{"formula": "Cu2NiSn3S8", "sg": "R-3m", "xc": "r²SCAN", "density-of-states mass of conduction electrons [m₀]": 0.81, "effective density of states in the conduction band at 300 K [per cm³]": 1.8e+19, "energy separation to the next conduction band of the same spin [eV]": 0.01, "hole effective mass [m₀]": 1.8, "DOS effective mass m*_DOS (holes) [m₀]": 2.8, "effective density of states in the valence band at 300 K [per cm³]": 1.2e+20}
{"formula": "CaGeSi", "sg": "R3̄m", "xc": "r²SCAN", "enthalpy of formation [eV atom⁻¹]": -0.49}
{"formula": "Sr5Al5Ge", "sg": "P-6m2", "xc": "r²SCAN", "average volume per atom [Å3/atom]": 28.0}
{"formula": "Ga₅PtSc", "sg": "P4/mmm", "xc": "r²SCAN", "unscreened Drude plasma frequency ħω_p [eV]": 5.96, "smallest principal value of unscreened ħω_p [eV]": 4.12, "lowest plasmon energy [eV]": 14.77, "solar energy absorption of an opaque layer [%]": 36, "daylight transmission at 10 nm thickness [%]": 17, "hyperbolic bandwidth [eV]": 0.00}
{"formula": "Al₆RhSi₂", "sg": "P6̄2m", "xc": "r²SCAN", "shear modulus of elasticity [GPa]": 68.4, "Young modulus [GPa]": 169, "Poisson's ratio (μ)": 0.24, "mass per unit volume [g/cm^3]": 3.75, "hydrostatic bulk modulus [GPa]": 106, "universal anisotropy index A^U": 0.08}
{"formula": "Au₂O₇Te₂", "sg": "Pba2", "xc": "r²SCAN+rVV10", "electron effective mass m* [m₀]": 0.86}
{"formula": "Br₃I₃V₂", "sg": "Pm", "xc": "r²SCAN+U+rVV10", "calculated E_g [eV]": 0.93}
{"formula": "AgBaBrSe", "sg": "R3̄m", "xc": "HSE06", "calculated smallest direct gap [eV]": 2.49, "calculated E_gap with SO coupling [eV]": 2.41}
{"formula": "TiW", "sg": "Pmmn", "xc": "r²SCAN", "electronic DOS at the Fermi energy [per eV per atom]": 0.98}
{"formula": "AsGeS₂Th₄", "sg": "P2/m", "xc": "r²SCAN+rVV10", "3p orbital population per S atom (occupied states)": 4.3, "centre of gravity of the occupied S 3p states with respect to the Fermi energy [eV]": -5.26}
{"formula": "cesium tetrafluoroantimonate", "sg": "Pbam", "xc": "r²SCAN", "average Cs Bader charge [e]": 0.94, "average Sb Bader charge [e]": 2.19, "average F Bader charge [e]": -0.78}
{"formula": "CaMgSnAs2", "sg": "Cmc21", "xc": "r²SCAN+rVV10", "bulk elastic modulus [GPa]": 44}
{"formula": "B₂C₂Ni₂ScY", "sg": "P4mm", "xc": "r²SCAN", "electronic DOS at the Fermi energy [per eV per atom]": 0.17}
{"formula": "MgAg8Sn2", "sg": "Immm", "xc": "r²SCAN", "imaginary part of the interband dielectric function at 0.5 eV": 102, "imaginary part of the interband dielectric function at 0.75 eV": 66, "imaginary part of the interband dielectric function at 1 eV": 46, "imaginary part of the interband dielectric function at 1.25 eV": 30, "imaginary part of the interband dielectric function at 1.5 eV": 17, "imaginary part of the interband dielectric function at 2 eV": 9.3}
{"formula": "BaIn₂PdZn", "sg": "P4/nmm", "xc": "r²SCAN", "size of the Pd NMR quadrupolar coupling C_Q [MHz]": 51.4, "position of the highest-frequency peak in the palladium NQR spectrum [MHz]": 15.4, "electric field gradient (EFG) V_zz at zinc nuclei [×10²¹ V/m²]": -1.76, "electric field gradient asymmetry η at the zinc nucleus": 0.00, "size of the Zn NMR quadrupolar coupling C_Q [MHz]": 5.18, "position of the highest-frequency peak in the zinc NQR spectrum [MHz]": 1.55}
{"formula": "La2Ge2Bi", "sg": "P4/mbm", "xc": "r²SCAN+rVV10", "DOS(E_F) (with SOC) [per eV per atom]": 0.50}
{"formula": "CoRb₂Te₂", "sg": "Ibam", "xc": "r²SCAN+rVV10", "average Bader volume of Rb [Å³]": 31.2, "average Bader volume of Co [Å³]": 15.5, "average Bader volume of Te [Å³]": 53.7}
{"formula": "As₂SiSr", "sg": "C2/c", "xc": "r²SCAN+rVV10", "average Bader volume of Sr [Å³]": 20.2, "average Bader volume of Si [Å³]": 12.9, "average Bader volume of As [Å³]": 33.9}
{"formula": "ScHf2Zr3", "sg": "P-62m", "xc": "r²SCAN", "DOS(E_F) (with SOC) [per eV per atom]": 0.65, "cohesive energy per atom with spin-orbit coupling (SOC) [eV atom⁻¹]": 5.47}
{"formula": "SrZn2Ga6", "sg": "P4/mmm", "xc": "r²SCAN", "electric field gradient (EFG) V_zz at strontium nuclei [×10²¹ V/m²]": -0.93, "electric field gradient asymmetry η at the strontium nucleus": 0.00, "size of the Sr NMR quadrupolar coupling C_Q [MHz]": 6.84, "position of the highest-frequency peak in the strontium NQR spectrum [MHz]": 1.14, "electric field gradient (EFG) V_zz at zinc nuclei [×10²¹ V/m²]": -3.84, "electric field gradient asymmetry η at the zinc nucleus": 0.00}
{"formula": "Ac₂NaTe₄Tl", "sg": "P2/m", "xc": "HSE06", "calculated E_g [eV]": 1.75}
{"formula": "C₄H₂Cl₂N₂", "sg": "P2₁/c", "xc": "r²SCAN with spin–orbit coupling", "spin-orbit-induced spin splitting in the valence band [meV]": 0.00, "valence-band spin-splitting coefficient α [eV Å]": 0.00, "conduction-band spin splitting [meV]": 0.00, "spin-splitting strength α in the conduction band [eV Å]": 0.00}
{"formula": "C₁₅H₁₀F₂N₂O₅", "sg": "Pc", "xc": "r²SCAN+rVV10", "NN H–N separation [Å]": 1.02, "NN C–H separation [Å]": 1.08, "NN C–O separation [Å]": 1.22, "NN O–N separation [Å]": 1.22, "NN C–F separation [Å]": 1.33, "closest C–C contact distance [Å]": 1.38}
{"formula": "dipotassium dimolybdate", "sg": "P1̄", "xc": "HSE06", "calculated smallest direct gap [eV]": 4.87, "calculated E_gap with SO coupling [eV]": 4.86}
{"formula": "W2Ir5Pd", "sg": "Amm2", "xc": "r²SCAN", "enthalpy of formation [eV atom⁻¹]": -0.26}
{"formula": "Al₁₆Fe₃Hf₄", "sg": "P4/mmm", "xc": "r²SCAN", "electric field gradient (EFG) V_zz at hafnium nuclei [×10²¹ V/m²]": 7.27, "electric field gradient asymmetry η at the hafnium nucleus": 0.20, "size of the Hf NMR quadrupolar coupling C_Q [MHz]": 593, "position of the highest-frequency peak in the hafnium NQR spectrum [MHz]": 126}
{"formula": "AcBaSbTe", "sg": "R3m", "xc": "r²SCAN+rVV10", "ΔE_hull [meV atom⁻¹]": 59, "cohesive energy (E_coh) [eV atom⁻¹]": 4.59, "mass per unit volume [g/cm^3]": 6.20, "spin-orbit-corrected formation energy per atom [eV atom⁻¹]": -1.745}
{"formula": "Y8CuSe7", "sg": "Fm-3m", "xc": "r²SCAN", "electronic DOS at the Fermi energy [per eV per atom]": 0.55}
{"formula": "AsCa₄P₂", "sg": "I4̄2d", "xc": "r²SCAN", "imaginary part of the interband dielectric function at 0.5 eV": 43, "imaginary part of the interband dielectric function at 0.75 eV": 9.3, "imaginary part of the interband dielectric function at 1 eV": 5.8, "imaginary part of the interband dielectric function at 1.25 eV": 4.5, "imaginary part of the interband dielectric function at 1.5 eV": 1.4, "imaginary part of the interband dielectric function at 2 eV": 0.26}
{"formula": "spinel Li₂Mn₃O₈Zn", "xc": "r²SCAN+U shifted to the HSE06 gap", "direct absorption onset at α = 10 μm⁻¹ [eV]": 4.11, "direct optical absorption coefficient α at λ = 589 nm [per μm]": 0.00, "theoretical maximum power conversion efficiency of a 0.5 μm thick solar cell from direct absorption [%]": 0.4}
{"formula": "Au₃In₃Pd₂", "sg": "P6̄2m", "xc": "r²SCAN", "enthalpy of formation [eV atom⁻¹]": -0.36}
{"formula": "NbO₄Sr₂", "sg": "I4/mmm", "xc": "r²SCAN", "largest on-site spin moment (sphere-integrated) [μB]": 0.29}